First-principles data

formula, space group, system, theory, remark, density of states within about 0.2 eV of the Fermi level [states/eV per atom]
Rb2HgF6, Fm-3m, "+1.6% uniaxial strain along [001], other dimensions held", r²SCAN, "doubtful: the average over energy may be far from the value at the Fermi level itself, and can even change the other way", 0.973